| Compound | Symmetry | Case | Theory | Remark | Result |
|---|---|---|---|---|---|
| rhombohedral Pt6Ca2SiB | R-3m | - | DFT (r2SCAN) | metallic, and in good metals electrons carry most of the heat | Pugh ratio (K/G) 2.92; longitudinal speed of sound 4.33 km s⁻¹; S-wave velocity V_S 2.10 km s⁻¹; mean sound speed 2.36 km s⁻¹; Θ_D 272 K; amorphous limit of the lattice thermal conductivity 0.71 W/(m·K) |
| orthorhombic AuGdKSe3 | Cmcm | - | r2SCAN+rVV10 | - | mean Bader basin volume V_Bader of K 20.9 Å³; mean Bader basin volume V_Bader of Gd 16.8 Å³; mean Bader basin volume V_Bader of Au 23.6 Å³; mean Bader basin volume V_Bader of Se 33.3 Å³ |
| monoclinic ReEu2CaO6 | P21/c | - | DFT (r2SCAN) | - | density of states at the Fermi energy 0.60 per eV per atom |
| monoclinic Sn2CaK2S4 | C2/m | - | r2SCAN+rVV10 | - | potassium 3p occupation number per atom 6.0; barycentre of the filled part of the K 3p band referenced to the valence band edge E_v -14.43 eV; tin 5s occupation number per atom 1.6; barycentre of the filled part of the Sn 5s band referenced to the valence band edge E_v -6.28 eV; tin 5p occupation number per atom 2.0; sulfur 3p occupation number per atom 5.0 |
| monoclinic NbCa2Na3Se6 | C2/m | - | r2SCAN+rVV10 | - | mean Bader basin volume V_Bader of Na 9.5 Å³; mean Bader basin volume V_Bader of Ca 13.4 Å³; mean Bader basin volume V_Bader of Nb 13.5 Å³; mean Bader basin volume V_Bader of Se 36.9 Å³ |
| Ag2AuGeTe4 | I-42m | - | r2SCAN+rVV10 | - | elastic constant C11 61.2 GPa; elastic constant C12 47.5 GPa; elastic constant C13 49.2 GPa; elastic constant C33 64.4 GPa; elastic constant C44 17.1 GPa; elastic constant C66 16.7 GPa |
| orthorhombic In2RuLa5 | Pbam | - | DFT (r2SCAN) | - | σ_abs/V for a small spherical nanoparticle in water at λ = 400–700 nm 17 μm²/μm³; σ_abs/V for a small spherical nanoparticle in water at λ = 700–1350 nm 5.8 μm²/μm³ |
| triclinic Ga2BaSiS6 | P1 | - | DFT (r2SCAN) | - | electron effective mass at 16° from the normal to the ac plane 0.28 m_e; electron effective mass m_e* at 17° from c 0.76 m_e; m_e* (12° from a*) 0.88 m_e |
| Tl3Pb2NpSe6 | C2/m | 237Np Mössbauer spectrum | r2SCAN+rVV10 | - | Np Mössbauer isomer shift with respect to NpAl2 -11 mm/s |
| hexagonal In5NiY3 | P-62m | - | DFT (r2SCAN) | - | σ_abs/V for a small spherical nanoparticle in water at λ = 400–700 nm 13 μm²/μm³; σ_abs/V for a small spherical nanoparticle in water at λ = 700–1350 nm 4.5 μm²/μm³ |
| tetragonal Zn4TeSe2S | I-42m | - | hybrid DFT (HSE06) | - | calculated smallest valence-to-conduction band separation at the same k-point 2.41 eV; bandgap calculated with spin–orbit coupling (SOC) 2.27 eV; calculated minimum direct band gap with spin-orbit coupling 2.27 eV |
| cubic InSc3O | Pm-3m | - | DFT (r2SCAN) | metallic, and in good metals electrons carry most of the heat | electronic thermal conductivity LσT at 300 K (Wiedemann–Franz) 22 W/(m·K); Pugh ratio (K/G) 1.55; longitudinal speed of sound 6.23 km s⁻¹; S-wave velocity V_S 3.67 km s⁻¹; mean sound speed 4.07 km s⁻¹; Θ_D 467 K; amorphous limit of the lattice thermal conductivity 1.1 W/(m·K) |
| orthorhombic AgCeKTe4 | Pmmn | - | hybrid DFT (HSE06) | - | calculated bandgap energy 0.0 eV |
| K2SnSi3O9 | P63/m | - | DFT (r2SCAN) | - | energy above the convex hull 0.0 meV per atom; E_coh 5.65 eV per atom; mass per unit volume 3.43 g/cm3; formation energy with SOC -2.681 eV per atom |
| triclinic C3H4N8O4 | P-1 | - | r2SCAN+rVV10 | - | average electron effective mass 9.40 m_e |
| orthorhombic Al6Zn | Cmcm | - | DFT (r2SCAN) | - | zinc 3d occupation number per atom 9.9; centroid of the occupied Zn 3d PDOS (E_F = 0) -8.37 eV; aluminum 3p occupation number per atom 2.2; centroid of the occupied Al 3p PDOS (E_F = 0) -4.42 eV |